HISS run on Ni₂La₂Ca(1 0 0) slab (Cmmm, No. 65), 4.1 Å slab finished: E_vac − EF = 2.10 eV
DFT-r2SCAN run on NiRuSi(0 0 1) slab (Pnma, No. 62), 10.4 Å slab finished: E_vac − EF = 4.74 eV